DFT results

[r²SCAN] ScPt on SiGe(110): interfacial energy = 0.44 J/m2
[r²SCAN] TiSi2/Si(111) interface, with segregated Ga: interfacial energy = 1.27 J/m2
[r²SCAN] Hf5Ga3 on H-terminated diamond(111): interfacial energy = 0.56 J/m2
[r²SCAN] Be4B/SiGe(001) interface: interfacial energy = 1.80 J/m2
[r²SCAN] NbGa3/O-terminated diamond(001) interface: interfacial energy = -2.11 J/m2
[r²SCAN] LaGa2/4H-SiC(000-1) interface: interfacial energy = 1.78 J/m2
[r²SCAN] Cu2Sb/3C-SiC(001) interface: interfacial energy = 1.67 J/m2
[r²SCAN] ScPd/Si(110) interface: interfacial energy = 0.35 J/m2
[r²SCAN] TiC/InGaP2(001) interface: interfacial energy = 0.50 J/m2
[r²SCAN] Ni3Si/Si(001) interface, with segregated Mg: interfacial energy = 0.60 J/m2
[r²SCAN] Zr2Pd/β-Ga2O3(001) interface: interfacial energy = -4.75 J/m2
[r²SCAN] Zr/InAlP2(001) interface: interfacial energy = -1.72 J/m2
[r²SCAN] ErAu2/GaAs(001) interface: interfacial energy = 0.29 J/m2
[r²SCAN] Cu/H-terminated diamond(001) interface: interfacial energy = 1.77 J/m2
[r²SCAN] NiGa/β-Ga2O3(001) interface: interfacial energy = 1.22 J/m2
[r²SCAN] ScCu2Ga/Ge(001) interface: interfacial energy = 0.19 J/m2
[r²SCAN] Tb/BP(001) interface: interfacial energy = -2.32 J/m2
[r²SCAN] TiN/BAs(001) interface: interfacial energy = 1.51 J/m2
[r²SCAN] AuCu/Ge(111) interface: interfacial energy = 0.57 J/m2
[r²SCAN] ScSi/GaSb(110) interface: interfacial energy = 0.47 J/m2
[r²SCAN] ErAu2 on Ge(001): interfacial energy = 0.82 J/m2
[r²SCAN] Y/CdS(0001) interface: interfacial energy = -4.68 J/m2
[r²SCAN] Zr2Ni/Ge(001) interface: interfacial energy = -0.35 J/m2
[r²SCAN] LaRh3/Si(001) interface: interfacial energy = -1.55 J/m2
[r²SCAN] Pt/InAs(110) interface: interfacial energy = -0.27 J/m2
[r²SCAN] IrSn2/CdS(10-10) interface: interfacial energy = 0.81 J/m2
[r²SCAN] WRh3/O-terminated diamond(001) interface: interfacial energy = -0.24 J/m2
[r²SCAN] Ba on CdSe(000-1): interfacial energy = -3.99 J/m2
[r²SCAN] ReB2/Si(110) interface: interfacial energy = 2.08 J/m2
[r²SCAN] NbPd3/6H-SiC(0001) interface: interfacial energy = 1.39 J/m2
[r²SCAN] ZrZn on c-BN(001): interfacial energy = 2.75 J/m2
[r²SCAN] TiNi3/F-terminated diamond(111) interface: interfacial energy = -3.40 J/m2